Computed values

Ba6GaBiSb in P-6; DFT (LDA) (remark: doubtful: it includes the strain energy of another functional's geometry); energy of mixing from Ba6GaSb2 and Ba6GaBi2 in the P-62m structure: 0.214 meV/atom